Calculated properties

- rhombohedral manganese(II) oxide (MnO) (space group R3̄m): hybrid DFT (HSE06) net moment 0.00 μB/atom
- SrMnIn3 (space group Pm-3m), -1% uniaxial strain along [001]: r2SCAN+rVV10 net moment 0.00 μB/atom
- tetragonal Ag₂MgSiO₄ (space group I4̄): DFT (r2SCAN) volume 12.9 Å³/atom
- trigonal Au₂TiF₆ (space group P3̄1m): DFT (r2SCAN) (remark: doubtful: the cell is unstable against strain in DFT) elastic constant C11 66.50 GPa, elastic constant C12 57.43 GPa, elastic constant C13 74.93 GPa, elastic constant C33 184.7 GPa, elastic constant C44 -30.07 GPa
- orthorhombic Ti₅MoFe₆ (space group Immm), uniaxial [100] strain of +2.4%: DFT (r2SCAN) (remark: doubtful) density of states within about 0.4 eV of the Fermi level 0.629 states/eV per atom, spin polarisation near the Fermi level 46.05 %, largest spin moment on one atom 1.246 μB
- rhombohedral CdZnTe₂ (space group R3m), -3% biaxial (0001) strain at constant perpendicular cell length: DFT (PBEsol) (remark: without LO-TO splitting) top optical phonon 192 cm-1
- In4Al3P4Sb3 (space group R3m): MACE-MPA-0 (machine-learned potential) energy of formation -0.22 eV/atom
- orthorhombic Ta₃Co (space group Cmmm), external pressure of 8 GPa: DFT (r2SCAN) lattice constant a 3.546 Å, lattice constant b 4.330 Å, lattice constant c 8.083 Å, density 16.11 g/cm³, mean distance to the nearest neighbour 2.575 Å, mean distance from the Co site to its 14 nearest neighbours 2.818 Å
- TiAuAg (space group I4mm), on the lattice of ScAuAg: DFT-LDA density of states within about 0.2 eV of the Fermi level 0.823 states/eV per atom, mean Fermi velocity 1.549 10⁵ m/s, spin polarisation near the Fermi level 13.33 %, largest spin moment on one atom 0.188 μB
- Zr2NbSi2 (space group P4/mbm): DFT (PBEsol) density of states within about 0.2 eV of the Fermi level 0.415 states/eV per atom
- monoclinic C₆H₆Se₄ (space group P2₁), external pressure of 1 GPa: DD-r2SCANH+SOC calculated smallest direct gap 2.114 eV
- monoclinic NbCr₃C₂N₂ (space group C2/m): DFT (r2SCAN) density of states within about 0.2 eV of the Fermi level 0.338 states/eV per atom
- cubic magnesium chloride (MgCl₂) (space group Fm3̄m): DFT (PBEsol) calculated smallest direct gap 3.659 eV; vs lab value: MgCl2 (R-3m): band gap 9.2 eV
- monoclinic Cd₄MgS₃Te₂ (space group Cm): DFT (r2SCAN) calculated band gap 1.24 eV
- orthorhombic SrPtH₄ (space group Immm), +2.25% [001]/[100] shear strain: DFT-LDA hole mass (harmonic mean over directions) 0.396 m_e, energy relative to the unstrained cell 0.295 meV/atom, shear stress 0.361 GPa
- trigonal Ca₃MgFe₂O₉ (space group P3̄m1): hybrid DFT (HSE06) net moment 0.00 μB/atom